crystal & theory & result \\
\hline
film of LaGa$_{2}$ (0001) (P6/mmm) on Ru (0001) (P6$_{3}$/mmc) & r²SCAN+rVV10 & interfacial work of separation 3.83 J/m2; closest atomic contact across the interface 2.56 Å; ΔΦ (LaGa$_{2}$ relative to Ru) -0.629 eV \\
film of MoO$_{3}$ (100) (Pnma) on Si (110) (Fd-3m) & r²SCAN+rVV10 & interfacial work of separation 1.81 J/m2; closest atomic contact across the interface 1.64 Å; interfacial dipole energy 1.54 eV \\
film of Sr$_{2}$Nb$_{2}$O$_{7}$ (010) (Cmc2$_{1}$) on Ge (110) (Fd-3m) & r²SCAN+rVV10 & interfacial work of separation 0.766 J/m2; closest atomic contact across the interface 1.99 Å; interfacial dipole energy -1.04 eV \\
film of WSe$_{2}$ (0001) (P6$_{3}$/mmc) on Se (10-10) (P3$_{1}$21) & r²SCAN+rVV10 & interfacial work of separation 0.258 J/m2; closest atomic contact across the interface 3.34 Å; interfacial dipole energy 0.0165 eV \\
film of Ru$_{4}$Si$_{3}$ (001) (Pnma) on NbN (100) (Fm-3m) & r²SCAN+rVV10 & interfacial work of separation 2.49 J/m2; closest atomic contact across the interface 2.05 Å; ΔΦ (Ru$_{4}$Si$_{3}$ relative to NbN) 1.50 eV \\
film of ZrS$_{3}$ (001) (P2$_{1}$/m) on GeO$_{2}$ (10-11) (P3$_{1}$21), fit 2 & r²SCAN+rVV10 & interfacial work of separation 0.310 J/m2 \\
film of In (101) (I4/mmm) on NbP (101) (I4$_{1}$md), fit 3 & r²SCAN+rVV10 & interfacial work of separation 1.85 J/m2; closest atomic contact across the interface 2.83 Å; ΔΦ (In relative to NbP) -0.601 eV \\
P6/mmm YCu5(0001) on Fm-3m Pd(111), fit 2 & r²SCAN+rVV10 & interfacial work of separation 4.63 J/m2; closest atomic contact across the interface 2.58 Å; ΔΦ (YCu$_{5}$ relative to Pd) -1.20 eV \\
P4/nmm ThOS(001) on I-4 ZnIn2Se4(100) & r²SCAN+rVV10 & interfacial work of separation 0.429 J/m2; closest atomic contact across the interface 2.61 Å; interfacial dipole energy -0.315 eV \\
film of NiSb$_{2}$ (101) (Pnnm) on Ni$_{3}$Se$_{2}$ (10-11) (R32) & r²SCAN+rVV10 & interfacial work of separation 0.818 J/m2; closest atomic contact across the interface 2.48 Å; ΔΦ (NiSb$_{2}$ relative to Ni$_{3}$Se$_{2}$) 0.0643 eV \\
P42/mnm GeO2(100) on R-3m GeSb2Te4(0001) & r²SCAN+rVV10 & interfacial work of separation 0.268 J/m2; closest atomic contact across the interface 3.10 Å; interfacial dipole energy 1.01 eV \\
Cmcm Gd3NbO7(111) on Immm CsS(011) & r²SCAN+rVV10 & interfacial work of separation 0.879 J/m2; closest atomic contact across the interface 2.80 Å; interfacial dipole energy 0.748 eV \\